DFT results

Compound; Space group; Case; Theory; Remark; Result; experiment
antifluorite Li₂Se; -; (111) surface plane, 10.3 Å slab; DFT (PBEsol); -; E_surf 0.33 J/m²; -
rhombohedral In₂SSe; R3m, #160; nanosheet, 1L; SevenNet-0+D3(BJ) (machine-learned potential); -; cleavage energy 0.28 J/m²; -
In; -; (100)-cut slab, thickness ~8 Å, Al replacing the outermost In atoms; DFT (PBE); doubtful; near-Fermi-level density of states (DOS, window half-width ≈ 0.2 eV) 0.463 states/eV per atom; -
wurtzite AsIn; -; (11-20) surface plane, 4.3 Å slab; PET-OMAD-S (machine-learned potential); -; E_surf 0.45 J/m²; AsIn (F-43m): surface energy = 0.43 J/m² (single crystal, (110) face, indentation)